Calculated properties

## V10PtRh (Pmmm), 1 + 1 superlattice
HSE06 results
electronic DOS in a window of about ±0.4 eV centered on the Fermi energy: 0.518 states/eV per atom

## Ta₂Nb₅V₅ (P2/c), superlattice with a 2 + 2 repeat
r2SCAN results
average distance from V to its 8 nearest neighbors: 2.701 Å
average distance from Nb to its 8 nearest neighbors: 2.810 Å

## ScInN2 (Cmmm), 1 + 1 superlattice
GAM results
remark: doubtful
hole effective mass (harmonic mean over directions): 2.060 m0

## Pt₂Cu₃Ag₃ (R3̄m), superlattice with a 1 + 1 repeat
vdW-DF2 results
electronic DOS in a window of about ±0.4 eV centered on the Fermi energy: 0.355 states/eV per atom

## NaCuMnTeSe (P3m1), superlattice with a 2 + 2 repeat
BEEF-vdW results
computed bandgap: 0.3 eV

## MnCrB2 (I-4m2), 1 + 1 superlattice
PBEsol+DMFT results
computed bandgap: 0.0 eV

## β-cristobalite-type germanium(IV) oxide (I4̄2d)
PBEsol results
remark: doubtful: two programs disagree under PBEsol
hole effective mass (harmonic mean over directions): 2.821 m0

## Th₂CuAgAsPO₂ (Pmm2), superlattice with a 1 + 1 repeat
TPSS results
optical reflectance for 589 nm light: 45.69 %
optical constant n at 589 nm: 4.426
Im(ñ) at 589 nm: 1.777
optical constant n at 193 nm: 2.140
Im(ñ) at 193 nm: 1.752